Calculated properties

L21 TaNi2Al (-0.5% biaxial strain in the (001) plane) was studied in EAM (force field), where its lowest zone-center optical phonon frequency (negative if imaginary) equals 180.7 cm-1. Within HISS, rhombohedral LiRuAs2O6 (R3, rhombohedral) (remark: not the ground state; doubtful) is found to have a directionally averaged hole effective mass (harmonic mean) of 5.916 m_0 and a maximum local spin moment of 1.833 Bohr magnetons.